Computed values

a free-standing (001) film of 6 cation layers cut from antipolar orthorhombic (Pbca) ZrO2 (indexed on a 10.1 × 5.3 × 5.1 Å cell, bare, doped with 2 N for O and 1 O vacancy per 53 Å² cell, dopants in the middle layers) was studied in r2SCAN+rVV10 (remark: not checked against measurements; the doped film is only metastable; includes a rearrangement of a face), where its N solution energy E$_{sol}$ (NH$_{3}$ as source, H$_{2}$O as by-product) equals 3.128 eV per N and its absolute change in vacuum-level offset upon doping equals 0.76 eV.